With r2SCAN+D3(BJ), we obtain for Nb2SnTe6 (C2/m) a mass density of 7.392 g/cm³, an average distance from each atom to its closest neighbor of 2.834 Å, a lattice parameter a of 17.19 Å, a unit-cell parameter b of 3.680 Å, a unit cell dimension c of 8.582 Å and a β (conventional cell) of 117.6 °.
Calculations on AsCdCuLaP (Cm) with GGA-PBEsol yield a mass density of 6.542 g/cm³, an average distance from each atom to its closest neighbor of 2.590 Å, a lattice parameter a of 7.263 Å, a unit-cell parameter b of 12.58 Å and a β (conventional cell) of 90.58 °.
With r²SCAN, we obtain for CuGe2Ni5 (R-3m) a mass density of 9.298 g/cm³, an average distance from each atom to its closest neighbor of 2.427 Å, a lattice parameter a of 3.986 Å, a unit cell dimension c of 19.56 Å and a ⟨d⟩ from the Ge site to its 8 NNs of 2.443 Å.
With r²SCAN, we obtain for Cd2SSn4Te5 (P3m1) a mass density of 6.420 g/cm³, an average distance from each atom to its closest neighbor of 3.055 Å, a lattice parameter a of 4.389 Å, a unit cell dimension c of 21.23 Å and a ⟨d⟩ from the Cd site to its 6 NNs of 3.012 Å.
With HSE, we obtain for AgCd2SbSe4 (Cm) a mass density of 5.544 g/cm³, an average distance from each atom to its closest neighbor of 2.633 Å, a lattice parameter a of 15.53 Å, a unit-cell parameter b of 4.355 Å, a unit cell dimension c of 7.214 Å and a β (conventional cell) of 108.9 °.
With r²SCAN, we obtain for GePd3SiTi (P-6m2) a mass density of 8.717 g/cm³, an average distance from each atom to its closest neighbor of 2.575 Å, a lattice parameter a of 4.356 Å, a unit cell dimension c of 5.422 Å and a mean first-shell distance at the Pd site of 2.809 Å.
Calculations on N2SeZn4 (Cmcm) with r²SCAN yield a mass density of 6.691 g/cm³, an average distance from each atom to its closest neighbor of 2.143 Å, a lattice parameter a of 3.294 Å, a unit-cell parameter b of 10.79 Å, a unit cell dimension c of 10.29 Å and a mean first-shell distance at the Zn site of 2.152 Å.
Calculations on MgMo2P4Zn (P-3m1) with r²SCAN yield a mass density of 5.290 g/cm³, an average distance from each atom to its closest neighbor of 2.494 Å, a lattice parameter a of 3.435 Å, a unit cell dimension c of 12.46 Å and a ⟨d⟩ from the P site to its 6 NNs of 2.523 Å.